r2SCAN+rVV10 run on isolated Au adatom on Nb(100) (remark: this method missed its lab check on metal adatoms) finished: adsorption energy from the free atom (negative if bound) = -4.698 eV
rev-vdW-DF2 run on isolated Co adatom on a 1T-ZrS2 monolayer (remark: the same calculation in r2SCAN+rVV10 missed its lab check on metal adatoms) finished: adsorption energy from the free atom (negative if bound) = -4.305 eV
RPBE run on isolated Zr adatom on Rh(110) (remark: the same calculation in r2SCAN+rVV10 missed its lab check on metal adatoms; the adatom is metastable, as it's lower once it enters or rearranges the surface) finished: adsorption energy from the free atom (negative if bound) = -7.346 eV
PBEsol run on a single Mn adatom on Ta(110) under 1.5% of biaxial tension (remark: the same calculation in r2SCAN+rVV10 missed its lab check on metal adatoms) finished: adsorption energy from the free atom (negative if bound) = -3.863 eV
HSE06+D3(BJ)//r2SCAN+rVV10 run on isolated Ga adatom on single-layer hexagonal BN (remark: the same calculation in r2SCAN+rVV10 missed its lab check on metal adatoms) finished: adsorption energy from the free atom (negative if bound) = -0.399 eV
r2SCAN+rVV10 run on Ti/Cu(100) (single adatom, 3% biaxial tensile strain) (remark: this method missed its lab check on metal adatoms) finished: adsorption energy from the free atom (negative if bound) = -3.504 eV
PBEsol run on isolated N adatom on Al(110) (remark: not checked against measurements) finished: adsorption energy from the free atom (negative if bound) = -6.729 eV
RPBE run on a single Zn adatom on bare RuAl(110) (remark: the same calculation in r2SCAN+rVV10 missed its lab check on metal adatoms) finished: adsorption energy from the free atom (negative if bound) = -1.175 eV
rev-vdW-DF2 run on individual S atom on an uncovered ZrN(100) substrate (remark: not checked against measurements; the program warned about an electronic state) finished: adsorption energy from the free atom (negative if bound) = -4.793 eV
PBEsol run on individual C atom on an uncovered InAs(110) substrate (remark: not checked against measurements; the adatom is metastable, as it's lower once it enters or rearranges the surface) finished: adsorption energy from the free atom (negative if bound) = -4.239 eV
r2SCAN+rVV10 run on individual zirconium atom on otherwise adsorbate-free NiSi(010) (Pnma indexing, smallest lattice constant b) (remark: this method missed its lab check on metal adatoms; the adatom is metastable, as it's lower once it enters or rearranges the surface; the thin slab distorts; the surface is metastable, as it has a lower form) finished: adsorption energy from the free atom (negative if bound) = -6.828 eV
r2SCAN+rVV10 run on a single Cu adatom on monolayer 1T-HfSe2 (remark: this method missed its lab check on metal adatoms; may depend on the cell and k-mesh) finished: adsorption energy from the free atom (negative if bound) = -2.899 eV